Calculations on orthorhombic CuNaK2Cl5 (Cmc2_1) with r2SCAN+U+rVV10 yield a Cu quadrupolar coupling magnitude of 119 MHz and a highest nuclear quadrupole resonance frequency of copper of 60.5 MHz.
Calculations on triclinic C11H9AuCl3N (P-1) with r2SCAN+rVV10 yield an atomic volume of 12.2 Å³ per atom.